Simulation summary

* Sb3TeI4Cl3 [P3m1]: r²SCAN+rVV10 relaxation strain of the exfoliated layer 0.0 %, bulk interlayer spacing 6.68 Å, min. interlayer contact length 3.95 Å
* Co$_{2}$NbSe$_{3}$ [P2$_{1}$/m, no. 11]: r²SCAN+rVV10 relaxation strain of the exfoliated layer 0.0 %, bulk interlayer spacing 6.20 Å, min. interlayer contact length 3.64 Å
* Ni$_{2}$SnTe$_{2}$ [P6$_{3}$/mmc, no. 194]: r²SCAN+rVV10 relaxation strain of the exfoliated layer -2.0 %, bulk interlayer spacing 7.98 Å, min. interlayer contact length 3.66 Å
* CaSnS$_{2}$F [P4/nmm, no. 129]: r²SCAN+rVV10 relaxation strain of the exfoliated layer -0.4 %, bulk interlayer spacing 14.02 Å, min. interlayer contact length 3.46 Å
* Ni5SnTe2 [I4/mmm]: r²SCAN+rVV10 relaxation strain of the exfoliated layer -0.2 %, bulk interlayer spacing 9.69 Å, min. interlayer contact length 3.86 Å
* NiCoTe$_{2}$ [P$\bar{4}$m2, no. 115]: r²SCAN+rVV10 relaxation strain of the exfoliated layer -1.4 %, bulk interlayer spacing 6.00 Å, min. interlayer contact length 3.83 Å
* Zr$_{2}$Se$_{3}$S [Pmn2$_{1}$, no. 31]: r²SCAN+rVV10 relaxation strain of the exfoliated layer 0.0 %, bulk interlayer spacing 6.21 Å, min. interlayer contact length 3.74 Å
* SrAsSe$_{2}$F [P4/nmm, no. 129]: r²SCAN+rVV10 relaxation strain of the exfoliated layer -0.2 %, bulk interlayer spacing 14.12 Å, min. interlayer contact length 3.32 Å
* BaSrIrGe [R3m]: r²SCAN+rVV10 relaxation strain of the exfoliated layer 1.5 %, bulk interlayer spacing 8.57 Å, min. interlayer contact length 4.99 Å
* SrCaIrAl [R3m, no. 160]: r²SCAN+rVV10 relaxation strain of the exfoliated layer 1.3 %, bulk interlayer spacing 7.82 Å, min. interlayer contact length 4.44 Å
* Sr2NiZn [R3m]: r²SCAN+rVV10 relaxation strain of the exfoliated layer 0.8 %, bulk interlayer spacing 7.90 Å, min. interlayer contact length 4.54 Å
* AcBrClF [R3m, no. 160]: r²SCAN+rVV10 relaxation strain of the exfoliated layer -0.3 %, bulk interlayer spacing 6.59 Å, min. interlayer contact length 3.78 Å
* Y$_{3}$C$_{2}$ [P$\bar{3}$m1, no. 164]: r²SCAN+rVV10 relaxation strain of the exfoliated layer 0.0 %, bulk interlayer spacing 9.23 Å, min. interlayer contact length 4.31 Å
* TiSbTe$_{4}$ [C2/m, no. 12]: r²SCAN+rVV10 relaxation strain of the exfoliated layer -1.6 %, bulk interlayer spacing 6.32 Å, min. interlayer contact length 3.61 Å
* BeSe [P4/nmm]: r²SCAN+rVV10 relaxation strain of the exfoliated layer -0.2 %, bulk interlayer spacing 5.66 Å, min. interlayer contact length 3.94 Å
* Nb2Se [P4/nmm]: r²SCAN+rVV10 relaxation strain of the exfoliated layer -0.2 %, bulk interlayer spacing 9.93 Å, min. interlayer contact length 3.66 Å
* Ni5GeS2 [I4/mmm]: r²SCAN+rVV10 relaxation strain of the exfoliated layer 0.0 %, bulk interlayer spacing 8.56 Å, min. interlayer contact length 3.50 Å
* Ba8Rh3Pd [R-3m]: r²SCAN+rVV10 relaxation strain of the exfoliated layer -0.7 %, bulk interlayer spacing 7.02 Å, min. interlayer contact length 4.59 Å
* BaSrNiZn [R3m, no. 160]: r²SCAN+rVV10 relaxation strain of the exfoliated layer 0.3 %, bulk interlayer spacing 8.18 Å, min. interlayer contact length 4.71 Å
* Cd(OH)2 [P-3m1]: r²SCAN+rVV10 relaxation strain of the exfoliated layer 0.0 %, bulk interlayer spacing 4.57 Å, min. interlayer contact length 2.07 Å
* MgCl$_{2}$ [R$\bar{3}$m, no. 166]: r²SCAN+rVV10 relaxation strain of the exfoliated layer 0.0 %, bulk interlayer spacing 5.84 Å, min. interlayer contact length 3.74 Å
* AgSnTeSe [R$\bar{3}$m, no. 166]: r²SCAN+rVV10 relaxation strain of the exfoliated layer -0.3 %, bulk interlayer spacing 14.13 Å, min. interlayer contact length 3.95 Å
* Ba$_{8}$PdAu$_{3}$ [R$\bar{3}$m, no. 166]: r²SCAN+rVV10 relaxation strain of the exfoliated layer 0.8 %, bulk interlayer spacing 7.33 Å, min. interlayer contact length 4.65 Å
* CoPd$_{2}$Te$_{6}$ [P$\bar{3}$1m, no. 162]: r²SCAN+rVV10 relaxation strain of the exfoliated layer -4.2 %, bulk interlayer spacing 5.22 Å, min. interlayer contact length 3.36 Å
* DyTmGeI$_{2}$ [R3m, no. 160]: r²SCAN+rVV10 relaxation strain of the exfoliated layer 0.0 %, bulk interlayer spacing 10.47 Å, min. interlayer contact length 4.20 Å
* PdBr [R$\bar{3}$m, no. 166]: r²SCAN+rVV10 relaxation strain of the exfoliated layer -0.6 %, bulk interlayer spacing 7.07 Å, min. interlayer contact length 3.70 Å
* BaSrRh2Si2 [P4mm]: r²SCAN+rVV10 relaxation strain of the exfoliated layer 0.0 %, bulk interlayer spacing 9.37 Å, min. interlayer contact length 4.72 Å
* TiNbSe [P4/nmm, no. 129]: r²SCAN+rVV10 relaxation strain of the exfoliated layer -0.2 %, bulk interlayer spacing 9.87 Å, min. interlayer contact length 3.72 Å
* Y3SeBr7 [P3m1]: r²SCAN+rVV10 relaxation strain of the exfoliated layer 0.3 %, bulk interlayer spacing 6.30 Å, min. interlayer contact length 3.90 Å
* Ba$_{7}$LaRh$_{3}$ [R3m, no. 160]: r²SCAN+rVV10 relaxation strain of the exfoliated layer 0.0 %, bulk interlayer spacing 7.18 Å, min. interlayer contact length 4.48 Å
* C [Fmmm, no. 69]: r²SCAN+rVV10 relaxation strain of the exfoliated layer 0.0 %, bulk interlayer spacing 3.37 Å, min. interlayer contact length 3.44 Å
* K2RuOsP2 [P-4m2]: r²SCAN+rVV10 relaxation strain of the exfoliated layer 0.0 %, bulk interlayer spacing 10.10 Å, min. interlayer contact length 5.20 Å